Q: What does r2SCAN+D3(BJ) give for V3SSe5 (Cm) (on the lattice of Mo3SSe5)?
A: The maximum site-projected spin moment is 1.114 Bohr magnetons.

Task: estimate the r²SCAN result for VRhPd6 intermetallic (P4/mmm, #123) (remark: doubtful: the cells may be in different spin or electronic states, so their differences needn't come from the stated change).
Answer: maximum site-projected spin moment 1.807 Bohr magnetons